Calculated properties

Task: estimate the ωB97M-V//ωB97X-D3(BJ) result for the gas-phase dissociation PhSH → C6H5S (SMILES [S]c1ccccc1) + H (parent molecule: benzenethiol) (remark: not checked against measurements).
Answer: bond dissociation energy at 0 K 3.38 eV